Simulation summary

cubic Y2O3 (space group Ia-3), Ca on Y's site next to Hf on Y's site, in its lowest form at each charge
functional: HSEsol
remark: the supercell may bias an open shell's anisotropy; not checked against measurements
lowest (most negative or least positive) strain derivative of the formation energy among defect orientations, (001) biaxial tension, charge state +1, Fermi level at the valence band maximum: 31 meV/%
upper bound over defect orientations of the formation energy change per unit tensile biaxial strain in the (001) plane, charge +1, Fermi level at VBM: 57 meV/%
rate of change of the formation energy with uniaxial-stress tensile strain along [110], q = +1, Fermi energy at the valence band edge, lowest value over orientations: -1 meV/%
strain coefficient of the formation energy (tension positive) for uniaxial loading along [110] with free lateral relaxation, most positive over orientations, charge +1, Fermi level at EV: 47 meV/%